DFT results

(14-50) La6BiO12 surface (R-3, #148), terminated by 2 O, with La6BiO8 beneath; DFT (r2SCAN); scalar surface stress ½ Tr f (positive if tensile): 0.6 N/m
GaVO2 (R-3m), (01-12) surface, ending in O over GaV; DFT (r2SCAN); scalar surface stress ½ Tr f (positive if tensile): -0.9 N/m
(0 1 0) LaPdSn2 surface (Cmcm, #63), Sn-terminated, with La beneath; DFT (r2SCAN); scalar surface stress ½ Tr f (positive if tensile): 1.1 N/m
ZrMn6Sn6 (P6/mmm), (10-11) surface, ending in 2 Sn over 3 Mn; DFT (r2SCAN); scalar surface stress ½ Tr f (positive if tensile): 1.2 N/m
VH2 (I4/mmm), (100) surface, ending in half a plane of VH2 over VH2; DFT (r2SCAN); scalar surface stress ½ Tr f (positive if tensile): 1.5 N/m
(0 1 0) NiSi surface (Pmmn, #59), NiSi-terminated, with NiSi beneath; DFT (r2SCAN); scalar surface stress ½ Tr f (positive if tensile): 1.2 N/m
(1 1 0) Ba2SrBN3 surface (P4/mmm, #123), Ba2SrBN3-terminated, with Ba2SrBN3 beneath; DFT (r2SCAN); scalar surface stress ½ Tr f (positive if tensile): 1.3 N/m
(1 0 1) Ti4NiIr3 surface (I4/mmm, #139), terminated by half a layer of Ni, with Ti beneath; DFT (r2SCAN); scalar surface stress ½ Tr f (positive if tensile): 3.7 N/m
(0 0 1) Pd9Te4 surface (P2_1/c, #14), Te-terminated, with Pd4Te beneath; DFT (r2SCAN); scalar surface stress ½ Tr f (positive if tensile): 1.1 N/m
(0 0 1) LaPd6Bi surface (P4/mmm, #123), terminated by half a layer of PdBi, with 2 Pd beneath; DFT (r2SCAN); scalar surface stress ½ Tr f (positive if tensile): 1.0 N/m
(1 1 0) Mg2CoIr5B2 surface (P4/mbm, #127), terminated by half a layer of Co, with MgIr2 beneath; DFT (r2SCAN); scalar surface stress ½ Tr f (positive if tensile): 2.3 N/m
(1 1 -2) SrZn2Sn2 surface (P2_1/m, #11), ZnSn-terminated, with Zn beneath; DFT (r2SCAN); scalar surface stress ½ Tr f (positive if tensile): 0.9 N/m
SrBiSe2F (P4/nmm), (112) surface, ending in Se (out of SrSe) over Bi, half a plane of F, Se, Sr (out of SrSe) and SrSe; r2SCAN+rVV10; scalar surface stress ½ Tr f (positive if tensile): 0.0 N/m
HfTi6Sn4 (R-3m), (10-11) surface, ending in half a plane of Hf over TiSn; DFT (r2SCAN); scalar surface stress ½ Tr f (positive if tensile): 0.3 N/m
HoCd (Pm-3m), (111) surface, ending in half a plane of Cd over Ho; DFT (r2SCAN); scalar surface stress ½ Tr f (positive if tensile): 1.1 N/m
(10-11) MgB9N surface (R-3m, #166), terminated by 3 B, with B beneath; DFT (r2SCAN); scalar surface stress ½ Tr f (positive if tensile): -1.4 N/m